{"formula": "Si(001)/SiO₂ interface, model 2", "case": "Si dangling bond (backed by three Si, a centre of the Pb family) near the interface, 1.2 Å into the Si from interface 2, total charge 0, reaction: Si-H + HF → Si-F + H2", "xc": "HISS", "remark": "one path at one site in one model; more than one step, with one saddle converged; not checked against measurements", "E(TS) w.r.t. isolated passivated site (q = 0) + gas-phase HF [eV]": 1.84}
{"formula": "reaction Si(SiH₃)(OH)₂-SiH₃ + HCl (Si-Si cleavage, aqueous, Si cluster model)", "case": "3 further explicit waters, etchant at 1 mol/L, its parts already together, direct path with no adduct", "xc": "ωB97M-V/SMD//B3LYP-D4", "remark": "this method missed its lab check; the change with temperature is unreliable", "Gibbs energy of activation at 80 °C taken as the largest increase from the reactants or any preceding minimum [kJ/mol]": 115.5, "log10(k_Eyring/s⁻¹) per bond at 80 °C with 1 mol/L pre-associated etchant": -4.2}